With dielectric-dependent r2SCAN hybrid on r2SCAN geometries, we obtain for nickel impurity on a silicon site at a pure-edge Lomer dislocation in Si (elemental silicon) [Fd-3m] (Burgers vector 1/2⟨110⟩, line along ⟨110⟩, glide plane (001), core structure: 5/7 ring, one defect per 15.4 Å of line) (remark: the same calculation in r2SCAN missed its lab check; the crystal between the cell's cores is strongly sheared) a segregation energy from the bulk (charge state -1) to the dislocation core (charge state 0), Fermi level at mid-gap, sign chosen so that positive means attraction of 1.08 eV.

With r²SCAN, we obtain for B_C at the C core of the Frank partial bounding an intrinsic stacking fault in SiC (carborundum) [P63mc] (4H polytype, Burgers vector 1/4[0001], line along ⟨11-20⟩, fault plane (0001), lowest core structure found, one defect per 12.3 Å of line) (remark: this method missed its lab check in Si) a segregation energy to the dislocation with E_F at VBM + 0.57 eV, sign chosen so that positive means attraction of 3.38 eV and a segregation energy to the dislocation with E_F at VBM + 1.74 eV, sign chosen so that positive means attraction of 2.07 eV.

With r²SCAN, we obtain for S_As at the As core of the 30° Shockley partial dislocation in GaAs (gallium monoarsenide) [F-43m] (Burgers vector 1/6⟨112⟩, line along ⟨110⟩, glide plane (111), core structure: glide set, with its core atoms paired along the line, one defect per 16.0 Å of line) (remark: this method missed its lab check in Si; includes the potential of a charged line, which depends on the cell) a segregation energy to the dislocation with E_F at VBM + 0.1 eV, sign chosen so that positive means attraction of 0.16 eV and a segregation energy to the dislocation with E_F at VBM + 0.65 eV, sign chosen so that positive means attraction of 1.26 eV.

Calculations on interstitial Mg at the threading screw (c-type) dislocation in GaN (gallium mononitride) [P63mc] (Burgers vector [0001], line along [0001], lowest core structure found, one defect per 10.4 Å of line) with r²SCAN (remark: this method missed its lab check in Si; the core shifts or is rebuilt, so it depends on the defects' spacing) yield a segregation energy to the dislocation with E_F at VBM + 1.02 eV, sign chosen so that positive means attraction of 2.20 eV and a segregation energy to the dislocation with E_F at VBM + 2.25 eV, sign chosen so that positive means attraction of 4.77 eV.

Calculations on Si_W at the 1/2⟨111⟩ edge dislocation in W (wolfram) [Im-3m] (Burgers vector 1/2⟨111⟩, line along ⟨112⟩, glide plane (110), one defect per 7.7 Å of line) with r2SCAN on PBEsol geometries (remark: this method missed its lab check) yield a dislocation binding energy E_b (E_b > 0 means attraction) of 1.55 eV.

With RPBE on PBEsol geometries, we obtain for Mo-site Zr at an edge dislocation with b ∥ ⟨100⟩ in Mo (molybdenum) [Im-3m] (Burgers vector ⟨100⟩, line along ⟨011⟩, glide plane (011), one defect per 8.9 Å of line) (remark: the same calculation in r2SCAN missed its lab check in other metals) a dislocation binding energy E_b (E_b > 0 means attraction) of 1.13 eV.

Calculations on substitutional Zn on the Ge site at the 90° Shockley partial dislocation in Ge (germanium) [Fd-3m] (Burgers vector 1/6⟨112⟩, line along ⟨110⟩, glide plane (111), core structure: glide set, with the double-period reconstruction, one defect per 16.1 Å of line) with HSE06 on r2SCAN geometries (remark: the same calculation in r2SCAN missed its lab check in Si; an electronic state is unsure) yield a segregation energy to the dislocation with E_F at VBM + 0.04 eV, sign chosen so that positive means attraction of 0.79 eV and a segregation energy to the dislocation with E_F at VBM + 0.61 eV, sign chosen so that positive means attraction of 0.56 eV.

Calculations on O-site N at a c-type TSD in ZnO (zinc monoxide) [P63mc] (Burgers vector [0001], line along [0001], lowest core structure found, one defect per 10.4 Å of line) with HSE06 on r2SCAN geometries (remark: the same calculation in r2SCAN missed its lab check in Si) yield a segregation energy from the bulk (charge state 0) to the dislocation core (charge state +2), Fermi level at mid-gap, sign chosen so that positive means attraction of 1.90 eV, a defect–dislocation interaction energy at defect charge q = +1, with attraction counted as positive of 3.05 eV and a defect–dislocation interaction energy at defect charge q = -1, with attraction counted as positive of 0.61 eV.

Calculations on the iridium vacancy at the edge dislocation with b = 1/2⟨110⟩ in Ir (iridium) [Fm-3m] (Burgers vector 1/2⟨110⟩, line along ⟨112⟩, glide plane (111), one defect per 9.4 Å of line) with r2SCAN on PBEsol geometries (remark: this method missed its lab check in other metals) yield a dislocation binding energy E_b (E_b > 0 means attraction) of 0.95 eV.